According to r2SCAN+DMFT at 600 K with a fixed double counting, paramagnetic, KBaFeRu3As4 [#25] (double counting: fixed, bands: r2scan, kelvin: 600) has a band gap of the paramagnetic state from DMFT of 0.0 eV, a largest screened local moment along one axis from paramagnetic DMFT of 1.00 Bohr magnetons and a maximum DMFT instantaneous local moment √⟨m_z²⟩ of 2.03 Bohr magnetons. At the PBEsol+DMFT at 600 K with a fixed double counting, paramagnetic level, MnSi2 (manganese silicide) [#70] shows a band gap of the paramagnetic state from DMFT of 0.0 eV, a mass renormalisation factor within DMFT of 1.85, a Sommerfeld constant per formula unit calculated within DMFT of 13.4 mJ/(mol K²), a maximum DMFT instantaneous local moment √⟨m_z²⟩ of 1.93 Bohr magnetons and a largest screened local moment along one axis from paramagnetic DMFT of 0.65 Bohr magnetons. At the r2SCAN+DMFT at 600 K, paramagnetic level, Ba4Ru3O12 (barium ruthenium oxide) [#166] (double counting: following, bands: r2scan, kelvin: 600) shows a band gap of the paramagnetic state from DMFT of 0.0 eV and a DMFT instantaneous local magnetic moment of 2.46 Bohr magnetons. At the r2SCAN+DMFT at 600 K with a fixed double counting, paramagnetic level, the Zr-Co-Rh compound ZrCoRh2 [#123] (double counting: fixed, bands: r2scan, kelvin: 600) shows a band gap of the paramagnetic state from DMFT of 0.0 eV, a largest screened local moment along one axis from paramagnetic DMFT of 0.78 Bohr magnetons and a maximum DMFT instantaneous local moment √⟨m_z²⟩ of 1.60 Bohr magnetons. According to PBEsol+DMFT at 600 K with a fixed double counting, paramagnetic, TiNbMn2 [Fm-3m] (double counting: fixed, bands: pbesol, kelvin: 600) has a band gap of the paramagnetic state from DMFT of 0.0 eV, a mass renormalisation factor within DMFT of 1.33, a Sommerfeld constant per formula unit calculated within DMFT of 11.3 mJ/(mol K²), a largest screened local moment along one axis from paramagnetic DMFT of 0.28 Bohr magnetons and a maximum DMFT instantaneous local moment √⟨m_z²⟩ of 1.90 Bohr magnetons. According to r2SCAN+DMFT at 600 K with a fixed double counting, paramagnetic, the Fe-Al compound Fe5Al4 [#139] has a band gap of the paramagnetic state from DMFT of 0.0 eV, a maximum DMFT instantaneous local moment √⟨m_z²⟩ of 2.31 Bohr magnetons and a largest screened local moment along one axis from paramagnetic DMFT of 1.78 Bohr magnetons. At the r2SCAN+DMFT at 600 K with a fixed double counting, paramagnetic level, Co3Ge (cobalt germanide) [#194] (double counting: fixed, bands: r2scan, kelvin: 600) shows a band gap of the paramagnetic state from DMFT of 0.0 eV, a largest screened local moment along one axis from paramagnetic DMFT of 0.34 Bohr magnetons and a maximum DMFT instantaneous local moment √⟨m_z²⟩ of 1.46 Bohr magnetons. According to r2SCAN+DMFT at 600 K with a fixed double counting, paramagnetic, HfCr6Te [P4/mmm] (double counting: fixed, bands: r2scan, kelvin: 600) has a band gap of the paramagnetic state from DMFT of 0.0 eV, a mass renormalisation factor within DMFT of 1.50, a Sommerfeld constant per formula unit calculated within DMFT of 27.0 mJ/(mol K²), a largest screened local moment along one axis from paramagnetic DMFT of 0.52 Bohr magnetons and a maximum DMFT instantaneous local moment √⟨m_z²⟩ of 2.16 Bohr magnetons. At the PBEsol+DMFT at 600 K, paramagnetic level, Cu3MgRh2O6 [C2/m] (double counting: following, bands: pbesol, kelvin: 600) shows a band gap of the paramagnetic state from DMFT of 0.0 eV, a mass renormalisation factor within DMFT of 1.01, a Sommerfeld constant per formula unit calculated within DMFT of 20.8 mJ/(mol K²), a largest screened local moment along one axis from paramagnetic DMFT of 0.00 Bohr magnetons and a maximum DMFT instantaneous local moment √⟨m_z²⟩ of 1.05 Bohr magnetons. At the r2SCAN+DMFT at 600 K with U = 11 eV, paramagnetic level, NiAlO2 (nickel aluminum oxide) [#11] (u: 11.0, double counting: following, bands: r2scan, kelvin: 600) shows a band gap of the paramagnetic state from DMFT of 0.0 eV, a largest screened local moment along one axis from paramagnetic DMFT of 0.62 Bohr magnetons and a maximum DMFT instantaneous local moment √⟨m_z²⟩ of 1.01 Bohr magnetons. According to PBEsol+DMFT at 600 K with a fixed double counting, paramagnetic, Li2FeN2 [Ibam] (double counting: fixed, bands: pbesol, kelvin: 600) has a band gap of the paramagnetic state from DMFT of 0.0 eV, a mass renormalisation factor within DMFT of 1.70, a Sommerfeld constant per formula unit calculated within DMFT of 14.5 mJ/(mol K²), a largest screened local moment along one axis from paramagnetic DMFT of 0.77 Bohr magnetons and a maximum DMFT instantaneous local moment √⟨m_z²⟩ of 1.97 Bohr magnetons. According to r2SCAN+DMFT at 600 K with a fixed double counting, paramagnetic, Y6Co3Ni [Cm] (double counting: fixed, bands: r2scan, kelvin: 600) has a band gap of the paramagnetic state from DMFT of 0.0 eV, a mass renormalisation factor within DMFT of 1.14, a Sommerfeld constant per formula unit calculated within DMFT of 25.0 mJ/(mol K²), a largest screened local moment along one axis from paramagnetic DMFT of 0.18 Bohr magnetons and a maximum DMFT instantaneous local moment √⟨m_z²⟩ of 1.40 Bohr magnetons.